Formula, System, Functional, Remark, Minimum approach distance at an energy of 1000 eV [Å], Minimum approach distance at an energy of 3000 eV [Å]
isolated neutral Zn–Hg diatomic system, "head-on impact, CM-frame energies, lowest electronic state obtained", scalar-relativistic Hartree-Fock, not checked against measurements, 0.671, 0.4952
isolated neutral Xe–Lu diatomic system, "head-on impact, CM-frame energies, lowest electronic state obtained", scalar-relativistic ωB97M-V, not checked against measurements, 0.743, 0.548